Simulation summary

crystal	space group	case	functional	remark	result	lab value
Sc5Si3	P63/mcm	-	r2SCAN	-	⟨ε_2^inter⟩ (λ = 800–2500 nm) 22.5; volume-normalized absorption cross-section of a small spherical particle in water, averaged over λ = 700–1350 nm 4.5 μm² per μm³; volume-normalized absorption cross-section of a small spherical particle in water, averaged over λ = 400–700 nm 16.2 μm² per μm³	-
BaNb7O9	P4/mmm	-	r²SCAN with the coupling to phonons	-	electronic specific heat coefficient γ calculated with r2SCAN 10.58 mJ/(mol K²)	-
Na2S3Sn	Cmc21	-	r2SCAN	-	magnetic moment per atom 0.0 μ_B/atom	-
In2STe2	Imm2	-	AMSET without the carriers' screening of phonons (r²SCAN's bands fitted to HSE06's, with spin-orbit coupling)	-	polar optical phonon (POP) fraction of intrinsic electron scattering at 600 K 95 %; AMSET peak σS² along the most favourable axis divided by σS² along the least favourable axis at equal n-type doping and 600 K 3.7; peak n-type thermoelectric power factor S²σ at 600 K along the most favorable axis, from AMSET 28.4 μW/(cm K²); electrical conductivity at an electron concentration of 10¹⁹ cm⁻³ and 600 K (AMSET) 116 S/cm; electron mobility at n = 10¹⁹ cm⁻³ and 600 K (AMSET) 72 cm²/(V s)	-
ordered Mg0.5Cd0.5Te	I-42d	-	r2SCAN	-	theoretical density 4.71 g cm⁻³; formation energy ΔE_cp relative to the most competing phases 2 meV atom⁻¹; energy of cohesion 2.64 eV/atom	-
DyTh3Pd12	P-3m1	-	r²SCAN, from the optical spectrum	-	free-carrier plasma frequency ω_p 3.16 eV	-
GeKSe3Tl	C2/m	-	HSE06	-	computed minimum direct band gap 2.17 eV	-
K2PbO3	Cmc21	-	HSE06	-	computed band gap 2.7 eV	-
orthorhombic O3SrZr	Pnma	-	a photodiode's simulation (drift-diffusion, with HSE06's gap and AMSET on r²SCAN's bands)	for evenly absorbed light, since the calculation absorbs none	photodiode cut-off frequency 0.55 GHz; saturation current density J_sat 419.1 A/cm²	-
AgCr4GaS8 (111)	F-43m	-	r2SCAN	may be polar	specific surface energy 0.9 J m-2	-
O6ScY3	R3	temperature: 600, bands: hse06, carriers: holes, doping: 19	strained cells' levels (r²SCAN, without spin-orbit coupling)	-	hole deformation potential Ξ_h 2.3 eV	-
CaFe2O4-type O4SrY2	-	element: Sr	r²SCAN, harmonic	-	single-axis r.m.s. atomic displacement √⟨u²⟩ of Sr at T = 298 K (r2SCAN meta-GGA) 0.08 Å	-
Ba2BiSbO6	R-3	-	r²SCANh	-	formation energy from the elements -2.2 eV/atom	-
Mg2ScZn	F-43m	-	r²SCAN, with independent particles	-	k_film(193 nm) 2.05; film refractive index at 193 nm 0.39; thickness for OD 3 at 193 nm 58 nm	-
NNd3Te3	Pnma	-	HSE06	4f moments left out	magnetic moment per atom 0.0 μ_B/atom	-
GdGa3(BO3)4	R32	-	HSE06, on the structure from r²SCAN	-	clamped-ion dielectric permittivity ε(∞) 3.25	-
PbY2O2	I4/mmm	-	r²SCAN+rVV10	-	minimum ħω_p over polarizations 0.56 eV; intermediate-to-maximum principal plasma frequency ratio 1; solar-weighted absorptance of a planar surface 44 %; daylight transmittance at a film thickness of 10 nm 94 %; −ε_1/ε_2 at 633 nm 0.00; reflectivity at 633 nm 66 %	-
InLiO6Si2	C2/c	-	HSE06	-	static dielectric constant κ 7	-
Cl6K4Mg	Im-3m	-	r²SCAN+rVV10	-	formation energy from the elements -2.2 eV/atom	-
AlFe4Y (211)	F-43m	-	r2SCAN	-	specific surface energy 1.7 J m-2	-
Co7Fe3	P4/mmm	-	r2SCAN	-	magnetic moment per atom 2.2 μ_B/atom	-
Mg2N4SiSn	Pmn21	-	r2SCAN	-	theoretical density 4.31 g cm⁻³; formation energy ΔE_cp relative to the most competing phases 32 meV atom⁻¹; energy of cohesion 4.72 eV/atom	-
La5Mo2O12	C2	-	r²SCAN+U	-	magnetic moment per atom 0.0 μ_B/atom	-
SiTe	Cmc21	-	Boltzmann equation in r²SCAN+D4	-	fractional contribution of intermode tunnelling to κ_ph at T = 300 K from the phonon Boltzmann equation in r2SCAN 0.26 %; direction-averaged lattice thermal conductivity κ_L at 300 K from dispersion-corrected r2SCAN 9.5 W/mK; mean phonon Γ/ω at 300 K (r2SCAN BTE) 0.81 %; lowest directional κ_L at 300 K (r2SCAN, phonon BTE) 1.21 W/mK; κ_ph anisotropy ratio (max/min, 300 K, r2SCAN-BTE) 11.88	-
LuMgMoNaO6	P21	-	r2SCAN	-	magnetic moment per atom 0.0 μ_B/atom	-
Ti3SnO8	P2	-	r2SCAN	-	theoretical density 5.07 g cm⁻³; formation energy ΔE_cp relative to the most competing phases 23 meV atom⁻¹; energy of cohesion 6.28 eV/atom	-
GaO4Ru (11-1)	P21/c	-	r2SCAN	-	specific surface energy 1.0 J m-2	-
HgZn2Se3	Cc	-	DD-RSH-CAM with spin-orbit coupling	-	computed band gap 1.7 eV	-
Cu3S3Tb	R-3	-	r2SCAN	4f levels left out	computed band gap 1.4 eV	Cu3S3Tb (trigonal, P-3): band gap = 1.62 eV (conductivity)
Se4SiZn2 (211)	I-42m	-	r²SCAN+rVV10	-	specific surface energy 0.6 J m-2	-
AgBi2Se3Cl	P21/m	-	strained cells' stresses (r²SCAN+rVV10)	-	longitudinal modulus used as AMSET input 75 GPa	-
defect chalcopyrite CdGa2Te4	-	-	at 0 K, r²SCAN	-	maximum r_ij^S 6.77 pm/V; maximum clamped n³r/ε (ε along the applied field) 14.83 pm/V; maximum clamped electro-optic figure of merit n³r 168.6 pm/V	-